First-principles data

- wurtzite GaN (P63mc), Pd on Ga's site, charge -1, spin 1, about Cs symmetry, nucleus: Ga with 4 N at 1.91 to 1.95 Å, 3.19 Å from the atom with the most spin: hybrid DFT (HSE06) nuclear quadrupole coupling constant (NQCC) of gallium-69 -8.42 MHz, electric field gradient asymmetry parameter 0.05, atomic spin population (Voronoi partitioning) 0.004 electrons, s-projected spin magnetization within the atom's PAW sphere -0.001 electrons, site-projected net spin of p character (PAW sphere) -0.001 electrons, atomic d spin population ρ_d (PAW sphere) 0.004 electrons